Calculated properties

Mn2CoGaC in P4/mmm | r2SCAN | average Bader volume of Mn 10.7 Å3 | average Bader volume of Co 11.6 Å3 | average Bader volume of Ga 16.5 Å3 | average Bader volume of C 9.3 Å3
YAgCuTe3 in P21/m, #11 | r2SCAN+rVV10 | average Bader volume of Ag 19.9 Å3 | average Bader volume of Y 16.3 Å3 | average Bader volume of Cu 14.2 Å3 | average Bader volume of Te 35.6 Å3
La3AgGa2 in P4/mmm, #123 | r2SCAN | average Bader volume of La 25.0 Å3 | average Bader volume of Ag 29.7 Å3 | average Bader volume of Ga 29.0 Å3
Ti5Ru4Rh in P4/mmm, #123 | r2SCAN | average Bader volume of Ti 9.2 Å3 | average Bader volume of Ru 19.7 Å3 | average Bader volume of Rh 19.7 Å3
CePd2Sn2 in P21/m, #11 | r2SCAN | average Bader volume of Ce 22.9 Å3 | average Bader volume of Pd 22.4 Å3 | average Bader volume of Sn 22.4 Å3
Pd3Au4Bi in I4/mmm, #139 | r2SCAN | average Bader volume of Pd 15.9 Å3 | average Bader volume of Au 18.6 Å3 | average Bader volume of Bi 19.8 Å3
CaCu3Cr2Sb2O12 in Pn-3 | r2SCAN+U | average Bader volume of Ca 11.1 Å3 | average Bader volume of Cu 9.7 Å3 | average Bader volume of Cr 7.6 Å3 | average Bader volume of Sb 8.6 Å3 | average Bader volume of O 11.3 Å3
AgCuInGaTe4 in I-4, #82 | r2SCAN+rVV10 | average Bader volume of Ag 25.0 Å3 | average Bader volume of Cu 17.1 Å3 | average Bader volume of In 24.6 Å3 | average Bader volume of Ga 18.2 Å3 | average Bader volume of Te 38.8 Å3
Ca3MgIn2 in Cmmm, #65 | r2SCAN | average Bader volume of Ca 16.3 Å3 | average Bader volume of Mg 32.7 Å3 | average Bader volume of In 46.1 Å3
CaLa2Rh4As3 in P-4m2, #115 | r2SCAN | average Bader volume of Ca 12.3 Å3 | average Bader volume of La 21.1 Å3 | average Bader volume of Rh 20.2 Å3 | average Bader volume of As 20.2 Å3
K4NaCuO2S in P4/mmm, #123 | r2SCAN+rVV10 | average Bader volume of K 22.5 Å3 | average Bader volume of Na 10.5 Å3 | average Bader volume of Cu 28.8 Å3 | average Bader volume of O 17.6 Å3 | average Bader volume of S 46.7 Å3
Mo2NiRh6 in C2/m, #12 | r2SCAN | average Bader volume of Mo 12.6 Å3 | average Bader volume of Ni 11.0 Å3 | average Bader volume of Rh 14.5 Å3